DFT results

When triclinic C5H5NTe3 [No. 2] ((001)-plane biaxial strain: -1.2%) is calculated with r2SCAN+D3(BJ), the distance from C to its farthest first-shell neighbor is 1.485 Å and the εzz (z normal to the (001) plane) is 0.711 %.
When triclinic C8H7BrO2 [No. 2] (at 6 GPa) is calculated with r2SCAN+D3(BJ), the distance from C to its farthest first-shell neighbor is 1.455 Å and the ΔV/V is -20.34 %.